DFT results

compound & case & theory & remark & result \\
\hline
S segregated at the Σ5 (310)[001] symmetric tilt grain boundary in fcc Rh & one solute atom per 0.91 nm² & r²SCAN & not checked against measurements & free-surface segregation energy from a substitutional site in bulk Rh (negative if bound) (solute left where the cleavage finds it) -3.80 eV \\
Cl at the Rh/TiN coincidence phase boundary with (111) planes facing each other and Ti-terminated TiN & one solute atom per 1.00 nm², matched at 16:13 surface cells, rotated by 13.9°, TiN strained by -0.4% and -0.4% & r²SCAN & not checked against measurements; an idealized interface, with no sites tried inside the TiN; the conductor would break within itself first & free-surface segregation energy from a substitutional site in bulk Rh (negative if bound) (solute on the TiN fracture surface) -6.62 eV \\